Calculated properties

Calculations on SrPt<sub>2</sub>Ge (space group Pnma) with r2SCAN meta-GGA yield an absorption cross section per unit volume of a small sphere in water from 400 to 700 nm of 16 μm²/μm³ and an absorption cross section per unit volume of a small sphere in water from 700 to 1350 nm of 7.1 μm²/μm³. With r2SCAN meta-GGA, we obtain for TaNiIr (space group Cmcm) an electronic DOS at the Fermi energy of 0.53 per eV per atom. Calculations on La<sub>2</sub>ScPt<sub>7</sub>P<sub>3</sub> (space group I-4m2) with r2SCAN meta-GGA yield an average volume per atom of 17.9 Å^3/atom. With r2SCAN meta-GGA, we obtain for Zr<sub>5</sub>VAu<sub>2</sub> (space group P-4m2) an elastic constant C<sub>11</sub> of 234 GPa, an elastic constant C<sub>12</sub> of 84.0 GPa, an elastic constant C<sub>13</sub> of 65.8 GPa, an elastic constant C<sub>33</sub> of 233 GPa, an elastic constant C<sub>44</sub> of 50.9 GPa and an elastic constant C<sub>66</sub> of 52.6 GPa. Calculations on EuPdGe3 (space group I4mm) with r2SCAN meta-GGA yield a calculated bandgap of 0.00 eV. With r2SCAN meta-GGA, we obtain for the Mössbauer signal from 193Ir nuclei in Ni<sub>5</sub>Ir (space group C2/m) an iridium isomer shift referenced to metallic iridium of 0.89 mm/s. With r2SCAN meta-GGA, we obtain for Zr<sub>3</sub>RhPt<sub>2</sub>ZnIn<sub>2</sub> (space group Amm2) an Im ε<sub>inter</sub> at ħω = 3 eV of 17 and an Im ε<sub>inter</sub> at ħω = 5 eV of 9.6. With r²SCAN+rVV10, we obtain for kagome metal potassium vanadium antimonide an electronic DOS at the Fermi energy of 0.32 per eV per atom.